Simulation summary

Crystal, Case, Theory, Remark, Shortest H(molecule)–H(inhibitor) distance [Å], h(Hf) of the precursor above the uppermost heavy atom of the unperturbed layer [Å], Adsorbate net charge from Bader analysis [e]
bare W(110), "(cyclopentadienyl)tris(dimethylamido)hafnium adsorbed on a full inhibitor layer of butylamine (bound by BuNH2 → C4H10N* + ½ H2; 6.1 per nm²), less one molecule per cell,, 1.48 nm² cell", r2SCAN+rVV10, -, 2.18, 3.0, 0.01
amorphous HfO2 surface bearing 6.7 OH groups per nm², "tetrakis(tert-butoxo)hafnium adsorbed on a full inhibitor layer of butanethiol (bound by BuSH + OH* → C4H9S* + H2O; 3.3 per nm²), less one molecule per cell,, 1.19 nm² cell", r2SCAN+rVV10, crowded by its periodic images; one patch of a glass that a learned potential made, 2.09, 2.3, 0.01